Computed values

At the DFT (r2SCAN) level, Si3Ge (P-4m2) at a substitutional Sn doping level of 1.5×10²¹/cm³ (12.5% of Ge positions) (ordered alloy phase, periodic dopants in the neutral charge state, undoped r2SCAN lattice vectors, spin-orbit effects omitted) (remark: not checked against measurements) shows a host-band free-carrier density normalised to the dopant density of 0.00.

According to r2SCAN-D4//ωB97X-D3(BJ), gaseous ScI2(OH) (name: hydroxodiiodoscandium) (remark: not checked against measurements; probably a little low, as the bonds to iodine come out too short) has an EA (vertical) of 1.30 eV and a VDE of the anion of 1.69 eV.

At the LAK on r2SCAN geometries level, an O atom (bonded to 3 Ga at 1.86 to 1.95 Å) (the 2nd highest in coupling of 3 such) in amorphous Ga2O3 (defect-free, quenched sample 1) (remark: such values missed their lab check; a learned potential made the glass) shows a ¹⁷O C_Q of 5.49 MHz.

According to optB88-vdW//rev-vdW-DF2, NH2NH adsorbed on a (111) rhodium surface already carrying 1.9 acetylacetonate groups per square nanometer (1.57 nm² cell, acac: acetylacetonate) (remark: the same calculation in rev-vdW-DF2 missed its lab check on clean surfaces; the clean surface's cell may differ in width) has a change in adsorption energy relative to the clean surface (positive = weaker binding) of -0.10 eV.

At the ωB97X-D3(BJ) level, gaseous Sn(NEtMe)3⁺ (singlet, cation of: tris(ethylmethylamido)tin) (remark: the ion is at best metastable) shows a shortest central atom–ligand distance d(Sn–N) of 1.940 Å, a longest center-to-ligand Sn–N distance of 1.947 Å, a minimum bond angle θ(N–Sn–N) of 113 deg and a max. bond angle N-Sn-N of 133 deg.

According to transition-state theory on r2SCAN+rVV10, the reaction F* + aniline → NHPh* + HF on a-HfO2 (F coverage: 6.7 nm⁻²) (at a gas pressure of 10 Pa, in a 1.19 nm² simulation cell) (remark: this method missed its lab check on sticking probabilities; includes a rearrangement of the surface; one patch of a glass that a learned potential made; the slab has a lower form) has a kB T² d ln k/dT for the reaction from the adsorbed state at 250 °C of 1.99 eV, a log10 of the prefactor of the reaction from the adsorbed state in s⁻¹ at 250 °C of 12.5 and a decadic logarithm of the rate coefficient in s⁻¹ for reaction out of the adsorbed state at 250 °C of -6.7.

According to hybrid DFT (HSE06), alpha-Ga (r2SCAN cell and atomic positions, with b > c > a) has a ballistic conductance per unit area across the (001) plane of 0.344 ×10¹⁵ S/m², a ballistic conductance per unit area across the (100) plane of 0.562 ×10¹⁵ S/m², a ballistic conductance per unit area across the (010) plane of 0.179 ×10¹⁵ S/m², a ballistic conductance per unit area across the (110) plane of 0.504 ×10¹⁵ S/m², a ballistic conductance per unit area across the (101) plane of 0.474 ×10¹⁵ S/m² and a ballistic conductance per unit area across the (011) plane of 0.308 ×10¹⁵ S/m².

According to PBE0-D3(BJ), the gas-phase reaction CH2CCHC(CH2)OH → CH2C(OH)CHCCH + H (remark: not checked against measurements) has a ΔH_rxn at 298 K of 339.1 kJ/mol and an entropy change of the reaction at 298 K and 1 bar of 118 J/(mol K).

According to DFT (r2SCAN), the 8 O atoms (those within 4 Å of the defect) at an O vacancy (charge +2; the missing O was bonded to 2 In and 1 Ga; nearest metals In at 1.9 Å, In at 2.5 Å, Ga at 2.7 Å, Ga at 3.4 Å and In at 3.8 Å) in amorphous InGaZnO4 of low density (4.75 g/cm³) (remark: not checked against measurements; a learned potential made the glass; without the cell's charged background, about 0.2 eV higher per unit of positive charge) has an average initial-state O 1s BE shift vs. the same atoms in the defect-free cell of 0.23 eV.

At the r2SCAN on r2SCAN+rVV10 geometries level, an N atom (bonded to 2 C and Si, and to Al of the surface) of intact adsorbed SiMe3(NMe2) on bare (10-10) face of AlN (adsorption density 1.08 nm⁻²) (remark: at best metastable, as a reacted form is lower) shows a Bader atomic charge q(N) in the electronic ground state of -1.56 e, an atoms-in-molecules (AIM) charge on N with the core vacancy present and its charge counted of -1.36 e and a gain in QTAIM electron population of the adsorbate due to the core hole (exaggerates the charge transfer) of 0.15.

At the transition-state theory on r2SCAN+rVV10 level, the reaction HfI4 → HfI3* + I* at a full inhibitor layer of pyridine (bound by pyridine → pyridine*; 2.5 per nm²), less one molecule per cell, on clean (0001) facet of Ru (at a gas pressure of 10 Pa, in a 1.57 nm² simulation cell) (remark: not checked against measurements; other bonds change too; the inhibitors move aside, over an unknown barrier; with estimated vibrations) shows a kB T² d ln k/dT for the reaction from the adsorbed state at 250 °C of 0.23 eV, a log10 of the prefactor of the reaction from the adsorbed state in s⁻¹ at 250 °C of 13.1, a decadic logarithm of the rate coefficient in s⁻¹ for reaction out of the adsorbed state at 250 °C of 10.9, a log10 of the reverse rate constant in s⁻¹ at 250 °C of 11.4 and a log10(r_fwd / s⁻¹) per site at 250 °C, reverse reaction neglected of 3.9.

At the DFT (r2SCAN) level, H trapped at a vacancy in Zr in P63/mmc (H next to 3 Zr) shows a ħω_min of the three H normal modes (frozen host) of 88 meV, an intermediate ħω of the three localized H modes in a rigid host lattice of 122 meV and a highest vibrational mode energy ħω of H (host atoms fixed) of 173 meV.

According to PBE0-D3(BJ), gaseous ZrF3(OH) has a permanent electric dipole moment of 2.59 D, a HOMO energy level of -10.29 eV, a theoretical HOMO-LUMO energy gap of 9.57 eV, an E_ZPVE of 47.8 kJ/mol, a standard-state entropy at 298 K of 351 J/(mol K) and a harmonic IR peak position of the most intense band of 665 cm^-1.

According to DFT (r2SCAN), R3m-phase InGaZnO4 doped on the Zn site at La/(La + Zn) = 25 at.% (3.1×10²¹ La atoms/cm³) (periodically doped crystal, Ga and Zn segregated by layer, neutral dopants, cell held at the pristine r2SCAN size and shape, no spin-orbit interaction) (remark: the same calculation in HSE06 missed its lab check) has a conductivity effective mass along c (pristine host, rigid-band model, same electron density) of 1.01 m_e and an optical effective mass for E ⊥ c (pure host, rigid bands, equal electron count) of 0.561 m_e.

According to LDA + Kubo-Greenwood on PBEsol geometries, random vacancies on the Mo sublattice of Mo3Si in Pm-3n (12.0 defects per 100 lattice sites, i.e. 16% of the Mo sublattice, static lattice, directionally averaged) (remark: not checked against measurements) has a ρ0 of 131 uOhm cm and a concentration-normalised residual resistivity of the defects of 11 μΩ cm per % of sites.

At the rev-vdW-DF2 level, substitutional Si on the Ta site 0.6 Å below the N-terminated ε-TaN(10-11) surface (remark: this method missed its lab check on pure metals) shows a Si-for-Ta substitution energy vs. solid silicon and tantalum of 1.34 eV.